DFT results

* SrCuPbO4 (space group I4mm): DFT (PBE) near-Fermi-level density of states (DOS, window half-width ≈ 0.2 eV) 0.317 states/eV per atom
* TaRu3 (space group Pm-3m), +1% uniaxial strain along [110]: DFT (PBEsol) near-Fermi-level density of states (DOS, window half-width ≈ 0.2 eV) 1.105 states/eV per atom, avg. Fermi velocity vF 4.843 10⁵ m/s
* 4H-Au (space group P63/mmc), -1.5% uniaxial strain along [0001]: DFT (PBEsol) (remark: doubtful: the k-mesh, or the interpolation on it, may be too coarse) near-Fermi-level density of states (DOS, window half-width ≈ 0.2 eV) 0.295 states/eV per atom
* HCoSe2 (space group Cmcm), at 10 GPa: r2SCAN meta-GGA near-Fermi-level density of states (DOS, window half-width ≈ 0.2 eV) 0.326 states/eV per atom